Computed values

1. Ti₃Zr₃CN₂ (P3̄1m), (2+2) SL: MACE-MPA-0 (machine-learned potential) elastic constant C44 31.04 GPa, Poisson's ratio (Hill average) 0.326, longitudinal speed of sound in a polycrystal 6.227 km/s, transverse speed of sound in a polycrystal 3.168 km/s, elastic Debye temperature 431.9 K
2. Ir₂W (C2/m): PET-OMAD-S (machine-learned potential) volume 15 Å³/atom
3. NiCoRh₆ (Pmma), (2+2) SL: DFT-r2SCAN density of states within about 0.4 eV of the Fermi level 0.995 states/eV per atom, spin polarisation near the Fermi level -30.06 %, largest spin moment on one atom 2.278 μB
4. SnMgPbSe₃ (P3m1): DFT (LDA) (remark: doubtful: the gap is so narrow that the bands may be crossed or inverted) calculated band gap 0.1 eV